Simulation summary

formula & functional & remark & thermochemical threshold E$_{th}$(0 K) [eV] \\
\hline
the gas-phase ion-pair formation e⁻ + Zn(SH)2 → Zn(SH)⁺ + SH⁻ + e⁻ & PBE0-D3(BJ)//ωB97X-D3(BJ) & not checked against measurements & 9.52 \\
gas-phase dissociative electron attachment e⁻ + B(O)Me → BMe + O⁻ & ωB97M-V//ωB97X-D3(BJ) & not checked against measurements & 7.76 \\